When In4AlP2As3 (R3m, rhombohedral) is calculated with DFT (PBEsol) (remark: doubtful: the gap is so narrow that the bands may be inverted), the CBM effective mass is 0.03 m_0.

We ran SG4 on Rb2KTeH (P4/mmm, tetragonal) and found that its CBM effective mass is 0.44 m_0.

We ran r2SCAN meta-GGA on Sr3Sc2O5S (P4/mmm, tetragonal) (remark: doubtful) and found that its CBM effective mass is 0.66 m_0.

We ran HSE06 hybrid DFT on GaAl2InAs2PSb (Pm, monoclinic) and found that its CBM effective mass is 0.09 m_0.